First-principles data

CrFe2Pd8 [C2/m], (001) surface, 11.6 Å film
functional: HSE
remark: not the ground state
theoretical electronic band gap: 0.00 eV

CuBiS2 [Fdd2, orthorhombic], (100) face, 7.6 Å thick
functional: vdW-DF3-opt1
theoretical electronic band gap: 0.84 eV
observed: bulk CuBiS2 (Pnma): band gap 1.65 eV

Fe6Ga [R-3m]
functional: r²SCAN
theoretical electronic band gap: 0.00 eV

In2SeS [Pmn2_1, orthorhombic]
functional: HSE
theoretical electronic band gap: 2.14 eV

Sn4Cd2Te3S3 [Amm2, orthorhombic]
functional: HSE
theoretical electronic band gap: 0.00 eV

In4Al5GaAs8Bi2 [C2]
functional: HSE
theoretical electronic band gap: 0.71 eV

BNbO4 [F-43m, cubic], (110) face, 5.4 Å thick
functional: HISS+SOC
theoretical electronic band gap: 1.98 eV

PtAg2, (10-11)-oriented slab, approx. thickness: 11 Å, orientation: {511} (parent cubic basis), substitution: Au for outermost Ag
functional: DFT-LDA
theoretical electronic band gap: 0.00 eV